DFT results

RPBE//rev-vdW-DF2 predicts that CH₂CH adsorbed on CH-precovered Ru(0001) with 9.8 CH per nm² (cell cross-section 1.02 nm^2) (remark: the same calculation in rev-vdW-DF2 missed its lab check on clean surfaces) has a formation energy relative to CH₄(g) and H₂(g) of 2.52 eV and a weakening of adsorption relative to the clean surface (positive if weaker) of 0.43 eV. rev-vdW-DF2 predicts that SiH adsorbed on SiCl-precovered Mo(110) with 7.1 SiCl per nm² (cell cross-section 1.12 nm^2) (remark: this method missed its lab check on clean surfaces) has a formation energy relative to SiH₄(g) and H₂(g) of -0.85 eV and a weakening of adsorption relative to the clean surface (positive if weaker) of 0.65 eV. DD-PBE0 gives N_O in a-InGaZnO₄ (oxygen position formerly bound to gallium (1.91 Å) and indium (2.14, 2.26, 2.33 Å), electron chemical potential at the CBM, atomic references ½N₂ and ½O₂) (remark: a learned potential made the glass; not checked against measurements, and a related check on crystals missed; one site in one model) a charged-state formation energy (q = +1) of 6.77 eV and a charged-state formation energy (q = -1) of 3.64 eV.